- hydroxylated (101) face of α-cristobalite SiO₂ with 4.9 OH nm⁻² present as single silanols, band of the Zr-O stretch of OH bonded to Hf and Zr (mixed with the Hf-O stretch of O bonded to Hf and Zr; one mode per cell) at the reacting site after the step Zr-O-H* + Hf(NMe2)4 → Zr-O-Hf(NMe2)3* + HNMe2 (earlier: ZrCl4 binds at O-H and loses Cl as HCl, then H2O replaces the grafted group's Cl with OH, releasing HCl (three times)), supercell cross-section 1.6 nm²: r2SCAN+rVV10 (remark: the product may have lower forms) ⟨d⟩ of the stretching bonds 2.060 Å, Cartesian IFC between the bonded atoms in the bond direction 11.6 eV/Å²